- a-InGaZnO4 surface at a coverage of 6.9 OH/nm², band of the O-H stretch of hydrogen-bonded OH bonded to Ga and In (one mode per cell) at the reacting site after the step O-AlCl2* + H2O → O-AlCl(OH)* + HCl (earlier: AlCl3 monomer binds at O-H and loses Cl as HCl), 1.2 nm² per periodic cell: r2SCAN+rVV10 (remark: one small patch, and a learned potential made the glass; noisy force constants; the product may have lower forms) Cartesian interatomic force constant along the bond 37.2 eV/Å²
- α-cristobalite SiO2(101) with 4.9 single silanols per nm², band of the antisymmetric Mo-Cl stretch of Cl bonded to Mo (the higher in wavenumber of 2 such; one mode per cell) at the reacting site after the step O-MoCl4* + SiH4 → O-MoHCl3* + SiH3Cl (earlier: MoCl5 binds at O-H and loses Cl as HCl), 1.6 nm² cell: r2SCAN+rVV10 (remark: noisy force constants; the product may have lower forms) Cartesian interatomic force constant along the bond 12.2 eV/Å²
- AlN(0001) with Al on-top site coverages θ(OH) = 0.75 and θ(H2O) = 0.25, band of the Al-O stretch of OH bonded to Al (mixed with the motion of the slab's own bonds; the lower in wavenumber of 2 such; 8 modes per cell), 1.0 nm² per periodic cell: r2SCAN+rVV10 (remark: the slab has an unscreened polarization field; noisy force constants) Cartesian interatomic force constant along the bond 16.3 eV/Å²